First-principles data

When As-doped 3C-SiC (F-43m) with 6.25% of the C sites substituted (3.0×10²¹ cm⁻³) (periodic neutral impurities, r2SCAN lattice of the undoped host, spin-orbit coupling neglected) is calculated with HSE06 on r2SCAN geometries (remark: not checked against measurements), the free-electron density normalized to the dopant density (n/N_dop) is 1 and the calculated band gap of the pristine host is 2.223 eV. When gaseous Ga(allyl) (name: (allyl)gallium) is calculated with binary-encounter-Bethe (BEB) theory on Hartree-Fock orbitals with an ωB97M-V threshold (remark: not checked against measurements), the σ_ion (total, electron impact, 8 eV) is 0.0306 Å², the σ_ion (total, electron impact, 10 eV) is 0.827 Å², the σ_ion (total, electron impact, 12 eV) is 1.75 Å², the σ_ion (total, electron impact, 15 eV) is 2.99 Å², the σ_ion (total, electron impact, 20 eV) is 5.30 Å² and the σ_ion (total, electron impact, 30 eV) is 8.41 Å². We ran r2SCAN-D4//ωB97X-D3(BJ) on the gas-phase ion-pair formation e⁻ + RuCpEt → RuEt⁺ (rearranged) + Cp⁻ + e⁻ (remark: not checked against measurements) and found that its thermochemical threshold E_th(0 K) is 9.17 eV. We ran r2SCAN on r2SCAN+rVV10 geometries on a C atom (in C4H12N, which has no bond to the surface; bonded to 2 H, N and C) of reacted BuNH2 (turned into C4H12N (with H from the slab, with no bond to the surface)) on O-terminated TiN(111) (1 ML of O on the sites of the next N layer, with H on one third of the O atoms) (1.08 nm⁻² coverage) (remark: an idealized termination; other products may be lower; a charge-transfer final state, so the main line may lie higher) and found that its final-state Bader charge of C, including the core-hole charge is -0.81 e and its core-hole-induced increase in the adsorbate's Bader electron count (overestimates CT) is 0.72. When CF2(ads) on surface-fluorinated monoclinic-phase HfO2(-111) with 18.3 F per 100 Å² (molecularly adsorbed at 0.76 per nm²) is calculated with ωB97M-V//r2SCAN+rVV10 (remark: not checked against measurements; the surface is metastable, as it has a lower form), the adsorption energy (negative if bound) is -0.91 eV. When an O atom (bonded to 2 In, 1 Ga and 1 Zn; 3.04 Å from the defect) at an O vacancy holding one H (charge -1; as H on metal; the missing O was bonded to 2 In, 1 Ga and 1 Zn; nearest metals Zn at 1.8 Å, In at 1.8 Å, Zn at 2.5 Å, In at 2.7 Å and In at 3.5 Å) in amorphous mixed oxide of indium, gallium and zinc in the atomic proportions 4:1:1 is calculated with r2SCAN (remark: such values missed their lab check; a learned potential made the glass; it may ionize in a larger cell; metals trap two of the electrons, and in HSE06 such forms are almost never as stable as charge +1), the ¹⁷O QCC (C_Q) is 2.21 MHz and the EFG tensor asymmetry is 0.77. We ran optB88-vdW//rev-vdW-DF2 on splitting of chemisorbed SiI2OCH3 into adsorbed SiIOCH3 and an iodine adatom on Si-terminated NbSi2(10-12) (remark: the same calculation in rev-vdW-DF2 missed its lab check) and found that its reaction barrier measured from the adsorbed reactant is 0.13 eV. When SiH3Cl on p(2×2)-O/Ru(0001), 0.25 ML O in hcp hollows (molecularly adsorbed at 0.99 per nm²) is calculated with r2SCAN+rVV10 (remark: at best metastable, as a reacted form is lower in r2SCAN+rVV10), the Bader charge on the adsorbate (net, positive for electron loss) is 0.06 e and the ΔWF on adsorption is -0.73 eV. We ran HSE06 on r2SCAN+rVV10 geometries on polar orthorhombic (Pca21) ZrO2 with Ti on 6.25% of the cation sites ((111) film at +1% biaxial strain, one quasi-random Zr30Ti2O64 cell, uniform polarization reversal with oxygen crossing the cation planes, through Pbcm) (remark: not checked against measurements) and found that its polarization reversal barrier is 167.2 meV per formula unit. When an O atom (neighbours Ga at 1.86 Å (which has 5 O), Zn at 2.01 Å (5 O), In at 2.13 Å (6 O)) in amorphous In-Ga-Zn oxide (In:Ga:Zn = 3:2:1) (defect-free, quenched sample 2) is calculated with r2SCAN (remark: not checked against measurements; a learned potential made the glass), the O 1s binding energy shift in the initial-state approximation, relative to the O mean in the pristine film is -0.76 eV. We ran HSE06 on r2SCAN geometries on a Ga atom (bonded to 4 O; 3.79 Å from the defect) at interstitial H (charge -1; as a hydroxyl; nearest metals In at 2.5 Å, Zn at 2.6 Å, Ga at 2.6 Å, In at 2.6 Å and In at 3.0 Å) in amorphous mixed oxide of indium, gallium and zinc in the atomic proportions 2:1:1 (remark: such values missed their lab check; a learned potential made the glass; it may ionize in a larger cell; metals trap two of the electrons, and in HSE06 such forms are almost never as stable as charge +1; includes a lasting rearrangement of the glass) and found that its ⁷¹Ga C_Q is 8.1 MHz. When the reaction O-Hf(NMe2)3* + H2O → O-Hf(NMe2)2(OH)* + HNMe2 (co-reactant's ligand exchange; following O-H* + Hf(NMe2)4 → O-Hf(NMe2)3* + HNMe2; the grafted Hf is bonded to one O and two OH of the surface) on hydroxylated hexagonal La2O3(0001), with 10.0 OH per nm² (1.20 nm² cell) is calculated with HSE06-D3(BJ)//r2SCAN+rVV10 (remark: not checked against measurements), the adsorption energy prior to reaction, negative for binding is -0.88 eV, the reaction energy ΔE, separated reactants → separated products is -0.63 eV, the reaction energy ΔE, separated reactants → adsorbed products (before desorption) is -0.66 eV and the ΔE_des of the gaseous product is 0.03 eV.